According to HSE06 hybrid DFT, tetragonal Cd2SPo (110) [I-42d] (slab thickness = 8.9 Å) has a theoretical band gap Eg of 1.9 eV. According to DFT-LDA, trigonal Mn2CaAs2 [P-3m1] has a largest on-site spin moment of 4.211 μB.